DFT results

Within r²SCAN, Sr2PdAuN (P4/mmm) is found to have a calculated band gap of 0.00 eV.
Within r²SCAN, TiSi<sub>2</sub>C<sub>3</sub> (P3m1) (uniaxial strain ε = -2% along [0001]) is found to have a strain-induced change in total energy of 5.966 meV/atom and a uniaxial stress (+ tensile, − compressive) of -8.422 GPa.
Within SevenNet-0 (machine-learned potential), InGa<sub>2</sub>AsSb<sub>2</sub> (P3m1) is found to have a V/N of 30.0 Å3/atom.
Fe<sub>2</sub>BiNbO<sub>6</sub> (R3) was studied in PBEsol+SOC, where its largest single-site spin moment (m<sub>max</sub>) equals 3.577 μ_B and its largest orbital moment magnitude on any atom equals 0.067 μ_B.
TiCu<sub>3</sub>S<sub>4</sub> (I-42m) was studied in PET-MAD-S 1.6 (machine-learned potential), where its incompressibility equals 86 GPa.
MgSnSi<sub>2</sub>Sb<sub>4</sub> (I-4) was studied in GGA-PBEsol, where its ρ<sub>calc</sub> equals 4.881 g/cm3, its mean NN distance equals 2.661 Å, its cell length a equals 6.952 Å, its unit-cell parameter c equals 9.660 Å and its avg. NN distance at the Sn site (4 neighbors) equals 2.980 Å.
Tl<sub>2</sub>Ga<sub>2</sub>S<sub>3</sub>Te (P3m1) was studied in HSE06+D3(BJ), where its calculated band gap equals 0.66 eV.
Rb<sub>2</sub>PI<sub>5</sub> (I4mm) was studied in BLYP+D3(BJ), where its E<sub>form</sub> equals -1.36 eV/atom.